amorphous InGaZnO4 of low density (5.24 g/cm³), O atom (neighbours Ga at 1.93 Å (which has 4 O), Ga at 1.96 Å (4 O), Zn at 2.14 Å (4 O), In at 2.41 Å (5 O); 3.15 Å from the defect) at an O vacancy holding two H (charge 0; as two H on metals; the missing O was bonded to 2 In and 2 Zn; nearest metals Zn at 2.1 Å, In at 2.2 Å, Zn at 2.6 Å, In at 3.2 Å and Ga at 3.4 Å) by r²SCAN (remark: such values missed their lab check; a learned potential made the glass; includes a lasting rearrangement of the glass) → NQCC C_Q for ¹⁷O -2.67 MHz, quadrupolar asymmetry parameter η_Q 0.66